r²SCAN+rVV10 gives the (201) cubic SrAuGa surface in P213, No. 198 a work function of 3.40 eV.
r²SCAN+rVV10 predicts that Ba3Si2B6O16 in P-1 has a shear modulus of 54 GPa and a Young's modulus of 136 GPa.
r²SCAN predicts that the (100) monoclinic Pt6Cu5In surface in P2/m, No. 10 has an adsorption energy of S by r2SCAN of -1.79 eV.
r²SCAN+U predicts that monoclinic MgCoP4O12 in C2/c, No. 15 has a shear modulus of 44 GPa and a Young's modulus of 108 GPa.
HSEsol gives In3Al8BiSb12 in P1 a formation energy of -0.18 eV per atom.
DD-RSH-CAM with spin-orbit coupling predicts that HgBeTe2 in I-42d has a calculated band gap of 1.81 eV.
r²SCAN+rVV10 predicts that monoclinic AgGe3Te4 in Pm, No. 6 has a density of 6.75 g/cm³, an energy above competing phases of 27 meV/atom, a cohesive energy of 3.21 eV/atom and a states at Fermi level of 0.34 per eV per atom.
r²SCAN predicts that Heusler Co2NbAl in Fm-3m has a surface energy of the lowest termination of the easiest face of 2.58 J/m².
r²SCAN+rVV10 gives the (11-2) surface of SnH4 in C2/c a surface energy of 0.09 J/m².
r²SCAN predicts that beta-Ti6Sn5 has a formation energy of -0.40 eV per atom.
r²SCAN+U+rVV10 predicts that the (001) surface of Ca2TiWO6 in P21/c has a surface energy of 1.52 J/m².
HSE06 (on a learned potential's structures, which DFT didn't relax again where its forces were small, with any size correction from that potential's own relaxations, and in HSE06's lattice) gives rhombohedral MgTiN2 in R-3m, No. 166 (remark: here with no correction for the supercell's size) a migration barrier for interstitial Cu along the easiest path, by HSE06 of 0.912 eV.